- PrYMg₄ (F-43m), (111) slab: the study of a molecule's splitting in DFT (r2SCAN, on a path from the gas that only a learned potential relaxed) (remark: on the Pr side of (111)) DFT-r2SCAN reaction barrier for H₂ dissociation starting from the free molecule and clean surface 0 eV
- beta-ZnB₄O₇: hybrid DFT (HSE06) ΔH_f -2.35 eV per atom
- Sr3Ni2Ga3 (C2/m), (001) surface: DFT (r2SCAN) (remark: on the Sr side of (001), O next to Sr, H to Ni and Sr) DFT-r2SCAN reaction barrier for H₂O dissociation from the adsorbed molecular precursor 0.01 eV, r2SCAN TS energy for H₂O dissociation relative to the gas-phase molecule and clean surface -0.976 eV
- Ho2MgGe2 (P4/mbm), (301) surface: DFT (r2SCAN) work function φ 3.66 eV
- Cu₂CdGeTe₂S₂ (C2): r2SCAN+rVV10 density 5.57 g cm⁻³, decomposition energy ΔE_d (compound minus competing phases) 39 meV per atom, atomisation energy per atom 3.43 eV per atom
- Pt₂Te₃ (R-3m): r2SCAN+rVV10 ΔH_f -0.41 eV per atom
- Th₄Ru₇Ge₆ (Im-3m): DFT (r2SCAN) average volume per atom 18.2 A^3/atom
- YFeAl₅ (P4/mmm): DFT (r2SCAN) bulk elastic modulus 89 GPa